First-principles data

r2SCAN+rVV10 run on In_3 cluster on α-cristobalite SiO2(101) (2.4 OSiMe3/nm², 2.4 OH/nm²), lowest-energy flat-lying configuration (remark: the flat form isn't level) finished: shortest In-In bond length in the cluster = 2.83 angstrom, shortest bond length to surface H = 2.96 angstrom, Bader charge transfer from the cluster to the support (positive when the cluster loses electrons) = 0.10 e, Hirshfeld-partitioned net spin moment on the supported cluster = 0.9 μB, adhesion energy relative to the free cluster frozen in its supported geometry (positive = bound) = 0.40 eV
HSE06 + one-dimensional multiphonon theory run on IGZO [P2/m], Si–vacancy defect pair (SiGa–VIn), cation-ordered structure, In site coordinated by 6 O, average distance 2.19 Å, total magnetic moment 2 μB for q = 0 and 1 μB for q = -1 (remark: one charge is never the lowest (negative U); the same atoms are lower as another defect; the carrier changes its orbital on the way; from an extrapolated curve; near or past the s-wave limit, so it only shows fast capture; such values missed their lab check badly, and real capture can be far faster) finished: direct multiphonon hole capture cross-section at 300 K, charge state -1 = 1.6e-13 cm², direct multiphonon hole capture cross-section at 150 K, charge state -1 = 3.8e-13 cm², direct multiphonon hole capture cross-section at 450 K, charge state -1 = 9.5e-14 cm², hole capture coefficient C_p at 300 K by direct multiphonon capture, initial charge state -1 = 1.3e-06 cm³/s, apparent activation energy E_σ for hole capture at charge -1, from the cross-section near 300 K = -0.03 eV
PBEsol on HSE06 geometries run on ferroelectric orthorhombic hafnia, F–N defect pair (FO–NO), charge -1, spin 1/2, on the O site with 3 Hf at a mean 2.10 Å and the O site with 4 Hf at a mean 2.18 Å, about C1 symmetry, nucleus: Hf with 6 O at 2.07 to 2.42 Å and 1 F at 2.15 Å, with the most spin (remark: hardly checked against measurements for such a metal; this charge is never the stable one; the electron may be partly the host's own; the orbital term is left out, and may be large; the isotropic part lacks core polarization) finished: isotropic component of the ¹⁷⁷Hf hyperfine tensor = 3.88 MHz, axial part (A∥ − A_iso)/2 of the ¹⁷⁷Hf hyperfine tensor = 6.67 MHz
LAK on r2SCAN geometries run on amorphous Ga-Zn oxide (Ga:Zn = 1:2), O atom (bonded to 4 Zn; 3.16 Å from the defect) at an O vacancy holding one H (charge -1; as H on metal; the missing O was bonded to 4 Zn; nearest metals Zn at 1.8 Å, Zn at 1.8 Å, Zn at 2.0 Å, Zn at 2.2 Å and Ga at 3.1 Å) (remark: such values missed their lab check; a learned potential made the glass; it may ionize in a larger cell; metals trap two of the electrons, and in HSE06 such forms are almost never as stable as charge +1) finished: ¹⁷O quadrupolar coupling constant C_Q = -2.47 MHz
r2SCAN on HSE06 geometries run on tetragonal rutile stannic oxide, Cu replacing Sn (CuSn), charge 0, spin 3/2, about C2v symmetry, nucleus: Sn with 6 O at 2.05 to 2.09 Å, 3.15 Å from the atom with the most spin, mean of 2 alike (remark: the ground state is unsure) finished: net unpaired spin inside the atomic Voronoi polyhedron = -0.002 electrons
r2SCAN with semicore states run on amorphous In-Ga-Zn-O (In:Ga:Zn = 2:3:1), O atom (bonded to 3 Ga at 1.85 to 2.00 Å), defect-free, melt-quenched sample 4 (remark: such values missed their lab check; a learned potential made the glass) finished: ¹⁷O quadrupolar coupling constant C_Q = 5.89 MHz
DFT (r2SCAN) run on platinum [Fm-3m], S bound to a monovacancy, S adjacent to 8 Pt, relative to the vacancy-free host and S2 gas (remark: not checked against measurements; run without spin, though r2SCAN would give the crystal moments) finished: dissolution energy neglecting zero-point vibrations = 0.52 eV, E_sol (with ZPE) = 0.54 eV
TASK run on V_O near the SiO2/polar-face 4H-SiC interface (model 3), in a-SiO2 3.8 Å from interface 1, the Si-face 4H-SiC(0001)/a-SiO2 interface, site bound to 2 Si (remark: one site in one model; a metastable level in HSE06; includes a wider rearrangement of the stack; the carrier is trapped on other atoms nearby; its rebonding leaves an atom further out short of a bond; not converged with the cell's size; the same calculation in HSE06 missed its lab check) finished: ε(+2/+1) − E_VBM, 4H-SiC = 1.45 eV